Crystal; Symmetry; Functional; Result
ScCoSi3; I4mm; r2SCAN; "imaginary part of the interband dielectric function at 3 eV 18; imaginary part of the interband dielectric function at 5 eV 11"
Ag3As4MgSr2; P-4m2; r2SCAN; "imaginary part of the interband dielectric function at 3 eV 11; imaginary part of the interband dielectric function at 5 eV 7.6"
LaMgRhIn3; Pmma; r2SCAN; "imaginary part of the interband dielectric function at 3 eV 13; imaginary part of the interband dielectric function at 5 eV 6.4"
AsPdY; P-62m; r2SCAN; "imaginary part of the interband dielectric function at 3 eV 14; imaginary part of the interband dielectric function at 5 eV 7.8"
Ni7Si4Y3; C2/m; r2SCAN; "imaginary part of the interband dielectric function at 3 eV 11; imaginary part of the interband dielectric function at 5 eV 7.4"
Sc2Zn3Al3; Amm2; r2SCAN; "imaginary part of the interband dielectric function at 3 eV 15; imaginary part of the interband dielectric function at 5 eV 11"
MgNb3S6; P6322; r2SCAN; "imaginary part of the interband dielectric function at 0.5 eV 0.46; imaginary part of the interband dielectric function at 0.75 eV 0.03; imaginary part of the interband dielectric function at 1 eV 0.00; imaginary part of the interband dielectric function at 1.25 eV 0.13; imaginary part of the interband dielectric function at 1.5 eV 0.65; imaginary part of the interband dielectric function at 2 eV 3.1"
Ag2O7Ru2; Fd-3m; r2SCAN; "imaginary part of the interband dielectric function at 3 eV 5.8; imaginary part of the interband dielectric function at 5 eV 3.9"